Q: What does rev-vdW-DF2 give for Cl loss from adsorbed MoO(NH)Cl2 to give MoO(NH)Cl* and Cl* on β-Mo2N(001) with Mo/N termination (remark: this method missed its lab check; the program warned about an electronic state)?
A: The activation barrier from the adsorbed reactant is 0.36 eV.

Q: What does optB88-vdW//rev-vdW-DF2 give for *CO2 → *CO + *O on CH*-precovered Ir(111), 3.9 CH* nm⁻² (supercell area of 1.03 nm²) (remark: the same calculation in rev-vdW-DF2 missed its lab check on clean surfaces' barriers)?
A: The activation barrier from the adsorbed reactant is 0.83 eV, the reverse activation barrier from the separately adsorbed products is 1.10 eV, the energy of the transition state relative to the gas-phase reactant is 0.54 eV and the energy of the transition state less that on the clean surface, both relative to the gas is 0.22 eV.

Q: What does optB88-vdW//rev-vdW-DF2 give for the reaction SiHF* → SiF* + H* on Mo(110) (remark: the same calculation in rev-vdW-DF2 missed its lab check)?
A: The activation barrier from the adsorbed reactant is 0.12 eV.

Task: estimate the RPBE//rev-vdW-DF2 result for the reaction Al(CH3CH(CH2)CH3)(Me-amd)* → Al(Me-amd)* + CH3CH(CH2)CH3* on Al-terminated RuAl(100) (Me-amd: N,N'-dimethylacetamidinate) (remark: the barrier may be far too high, as the path may not begin at the reactant's lowest pose).
Answer: activation barrier from the adsorbed reactant 1.27 eV

Q: What does optB88-vdW//rev-vdW-DF2 give for CCCC* dissociation into CCC* and C* on Ru(10-15) (remark: the same calculation in rev-vdW-DF2 missed its lab check)?
A: The activation barrier from the adsorbed reactant is 1.08 eV.

Task: estimate the optB88-vdW//rev-vdW-DF2 result for cyclo[C(CH2CH3)(SiH3)CHCHCHCH]* ⟶ cyclo[C(CH2CH3)(SiH2)CHCHCHCH]* + H* on CoSi2(111) with Si termination (remark: the same calculation in rev-vdW-DF2 missed its lab check).
Answer: activation barrier from the adsorbed reactant 0.66 eV and energy of the transition state relative to the gas-phase reactant -0.05 eV

Q: What does optB88-vdW//rev-vdW-DF2 give for the reaction SiCl2OCH(CH3)2* → SiClOCH(CH3)2* + Cl* on Si-terminated C49-TiSi2(021) (axes a < c < b) (remark: the same calculation in rev-vdW-DF2 missed its lab check; the barrier may be too low, as DFT didn't follow the whole path)?
A: The activation barrier from the adsorbed reactant is 0.44 eV.

Task: estimate the optB88-vdW//rev-vdW-DF2 result for the reaction Ru(acac)2(CO)* → Ru(acac)2* + CO* on Ru/Si-terminated CsCl-type RuSi(110) (acac: acetylacetonate) (remark: the same calculation in rev-vdW-DF2 missed its lab check).
Answer: activation barrier from the adsorbed reactant 1.06 eV